Simulation summary

Task: estimate the vdW-DF-C09 result for Co substituting for Zn in zinc-blende ZnS (F-43m) (6.25% Co).
Answer: total spin moment per cell 3 μ_B and maximum site-projected spin moment 2.298 μ_B

Task: estimate the LDA result for Ag substituting for Mg (site 3 of 4) in Mg4Zn3O7 (R3m) (8.33% Ag).
Answer: total spin moment per cell 1 μ_B and maximum site-projected spin moment 0.376 μ_B

Task: estimate the r²SCAN result for neutral antisite copper on the nickel sublattice (next to 6 Cu and 6 Ni) in Ni5Cu4 (I4/mmm) (27 atoms/cell) (remark: doubtful).
Answer: total spin moment per cell 7.173 μ_B

Q: What does HSE06 give for aluminum incorporated on the mercury sublattice (site 3 of 3) in Cd3Hg3S5Te (P3m1) (site fraction 1/9) (remark: doubtful)?
A: The total spin moment per cell is 0.000 μ_B and the maximum site-projected spin moment is 0.000 μ_B.

Task: estimate the mBEEF result for Mg substituting for Nb in LiNbO2 (P63/mmc) (1 in 8) (remark: doubtful: the moment doesn't fit the electron count, so bands are partly filled on this k-mesh).
Answer: total spin moment per cell 1.373 μ_B and maximum site-projected spin moment 0.298 μ_B

Q: What does AM05 give for zirconium incorporated on the calcium sublattice in cubic antiperovskite Ca3GeO (Pm-3m) (site fraction 1/21) (remark: doubtful: the moment doesn't fit the electron count, so bands are partly filled on this k-mesh)?
A: The total spin moment per cell is 1.852 μ_B and the maximum site-projected spin moment is 1.010 μ_B.

Task: estimate the TASK result for gold incorporated on the magnesium sublattice (site 2 of 2) in Mg3Zn5O8 (Fmm2) (site fraction 1/6).
Answer: total spin moment per cell 0.998 μ_B and maximum site-projected spin moment 0.468 μ_B

Q: What does LAK give for hydrogen incorporated on the oxygen sublattice (site 3 of 3) in hexagonal perovskite Ba5Ta4O15 (site fraction 1/15)?
A: The total spin moment per cell is 1 μ_B and the maximum site-projected spin moment is 0.442 μ_B.

Q: What does PBEsol give for a neutral oxygen vacancy (site 3 of 3) in double perovskite La2NiPtO6 (40 atoms/cell)?
A: The total spin moment per cell is 8 μ_B and the maximum site-projected spin moment is 1.434 μ_B.

Task: estimate the r²SCAN result for hafnium incorporated on the niobium sublattice (site 2 of 2) in triclinic bismuth niobate (site fraction 1/4).
Answer: total spin moment per cell 1 μ_B and maximum site-projected spin moment 0.183 μ_B

Q: What does HSE06 give for a neutral La interstitial in Na2LaYSe4 (P2/m) (32-atom cell) (remark: doubtful)?
A: The total spin moment per cell is 0.500 μ_B and the maximum site-projected spin moment is 0.046 μ_B.

Q: What does LAK give for iron incorporated on the tantalum sublattice (site 2 of 2) in triclinic bismuth tantalate (with 25% iron)?
A: The total spin moment per cell is 5 μ_B and the maximum site-projected spin moment is 4.146 μ_B.

Q: What does r²SCAN+rVV10 give for a neutral cobalt vacancy in MgCoCuO4 (Imma) (28 atoms/cell) (remark: doubtful: the moment doesn't fit the electron count, so bands are partly filled on this k-mesh)?
A: The total spin moment per cell is 10.15 μ_B and the maximum site-projected spin moment is 0.996 μ_B.

Task: estimate the r²SCAN result for phosphorus incorporated on the oxygen sublattice in trigonal silver fulminate (AgNCO) (site fraction 1/6) (remark: doubtful).
Answer: total spin moment per cell 0.500 μ_B and maximum site-projected spin moment 0.076 μ_B

Task: estimate the r²SCAN+D3(BJ) result for vanadium incorporated on the titanium sublattice (next to 8 Rh and 4 Ti) in Ti3IrRh2 (P4/mmm) (site fraction 1/12) (remark: doubtful).
Answer: total spin moment per cell 2.502 μ_B

Task: estimate the PBEsol result for rhodium incorporated on the silicon sublattice in Si2CN4 (Aea2) (with 25% rhodium).
Answer: total spin moment per cell 0.984 μ_B and maximum site-projected spin moment 0.387 μ_B

Task: estimate the r²SCAN+rVV10 result for antimony incorporated on the manganese sublattice in In2MnZnF6 (Fm-3m) (site fraction 1/4) (remark: doubtful: the moment doesn't fit the electron count, so bands are partly filled on this k-mesh).
Answer: total spin moment per cell 14.59 μ_B and maximum site-projected spin moment 4.417 μ_B

Task: estimate the PBEsol result for sulfur incorporated on the bromine sublattice in KSrBrI2 (Cmcm) (with 16.7% sulfur).
Answer: total spin moment per cell 1 μ_B and maximum site-projected spin moment 0.698 μ_B

Task: estimate the PBEsol+SOC result for neutral antisite copper on the silicon sublattice (site 1 of 2) in CuGaSi2O6 (R3) (40 atoms/cell).
Answer: total spin moment per cell 2.989 μ_B, maximum site-projected spin moment 0.606 μ_B and maximum absolute local orbital moment 0.112 μ_B

Task: estimate the SCAN result for a neutral Ac vacancy in Ac2MnO2Se2 (P-1) (28-atom cell).
Answer: total spin moment per cell 1 μ_B and maximum site-projected spin moment 4.405 μ_B

Task: estimate the r²SCAN result for nickel incorporated on the germanium sublattice in Bi2Ge3O9 (P6_3/m) (site fraction 1/6).
Answer: total spin moment per cell 4 μ_B and maximum site-projected spin moment 2.043 μ_B

Q: What does MS1 give for lead incorporated on the indium sublattice (site 1 of 2) in In2GaAl3P6 (P3m1) (site fraction 1/6) (remark: doubtful)?
A: The total spin moment per cell is 0.993 μ_B.

Q: What does r²SCAN+D4 give for antimony incorporated on the selenium sublattice (site 2 of 4) in SiSe2 (silicon diselenide) (P2_1/c) (site fraction 1/16)?
A: The total spin moment per cell is 1 μ_B and the maximum site-projected spin moment is 0.331 μ_B.

Task: estimate the HSEsol result for a neutral europium vacancy in EuHgSnS4 (Ama2) (28 atoms/cell).
Answer: total spin moment per cell 19 μ_B and maximum site-projected spin moment 6.614 μ_B

Task: estimate the PBEsol result for Sn substituting for In in LiInP2O7 (P21) (1 in 4).
Answer: total spin moment per cell 1 μ_B and maximum site-projected spin moment 0.243 μ_B

Q: What does LDA give for iron incorporated on the copper sublattice in Cu2HgSiSe4 (Pmn2_1) (site fraction 1/8) (remark: doubtful: the moment doesn't fit the electron count, so bands are partly filled on this k-mesh)?
A: The total spin moment per cell is 3.135 μ_B and the maximum site-projected spin moment is 2.721 μ_B.

Task: estimate the OFR2 result for a neutral aluminum vacancy (site 3 of 4) in ScAlN2 (Pm) (32 atoms/cell) (remark: doubtful: the cell, or its vacuum, may be too small for this result).
Answer: total spin moment per cell 1 μ_B and maximum site-projected spin moment 0.286 μ_B

Q: What does PBEsol give for a neutral chlorine vacancy (site 1 of 2) in Rb2PdCl3I (Amm2) (28 atoms/cell)?
A: The total spin moment per cell is 1 μ_B and the maximum site-projected spin moment is 0.475 μ_B.

Q: What does r²SCAN give for a neutral oxygen vacancy (next to 1 Co) in Sr2LaCoMnO7 (I4mm) (48 atoms/cell) (remark: doubtful)?
A: The total spin moment per cell is 22.01 μ_B.

Q: What does PBEsol give for a neutral fluorine vacancy (2-fold site) in Ag3CuF8 (R-3m) (24 atoms/cell) (remark: doubtful)?
A: The total spin moment per cell is 0.238 μ_B and the maximum site-projected spin moment is 0.657 μ_B.

Task: estimate the r²SCAN result for antimony incorporated on the selenium sublattice in MgAl2Se4 (I-4) (site fraction 1/20).
Answer: total spin moment per cell 1 μ_B and maximum site-projected spin moment 0.354 μ_B

Q: What does r²SCAN-L give for Sb substituting for S in Rb2TaSCl5 (I4mm) (1 in 4)?
A: The total spin moment per cell is 1 μ_B and the maximum site-projected spin moment is 0.322 μ_B.